Simulation summary

tetragonal BaMg2Ge2 in I4/mmm, no. 139 / r2SCAN+rVV10 / total magnetic moment per atom 0.00 μB/atom
triclinic Sr8Ta15PO48 in P1, no. 1 / HSEsol / total magnetic moment per atom 0.00 μB/atom